Simulation summary

crystal; space group; case; method; result
LiGaSeS; I212121; -1.5% biaxial strain parallel to (001); PBEsol; ε(0) 8
TaIrRuAl; R3m; -; HSE06; V/N 15 A^3/atom
HgIn4As4Se; R3m; -; HISS; computed electronic band gap 0.6 eV
ordered Hf0.5Zr0.5IrAs; P-4m2; -; PBEsol; "Hill shear modulus 63.56 GPa; E_Hill 169.8 GPa; C11 262.4 GPa; C12 117.1 GPa; C13 137.8 GPa; C33 242.1 GPa"